crystal; space group; functional; result
CsKLiCl3; No. 63; r²SCAN+rVV10 shifted to the HSE06 gap; "optical absorption edge at 1 μm⁻¹ (direct transitions only) 6.61 eV; calculated onset–gap separation (E_onset − E_gap) 0.07 eV; optical absorption edge at 10 μm⁻¹ (direct transitions only) 7.38 eV; direct contribution to the absorption coefficient at 589 nm 0.00 per μm; limiting efficiency of a 0.5-micrometre-thick solar cell based on the direct absorption spectrum 0.0 %"
Hf2TiPd2Al5; No. 127; r²SCAN; "volume-specific absorption cross-section σ_abs/V of a small sphere in H₂O (400–700 nm) 15 μm²/μm³; volume-specific absorption cross-section σ_abs/V of a small sphere in H₂O (700–1350 nm) 4.5 μm²/μm³"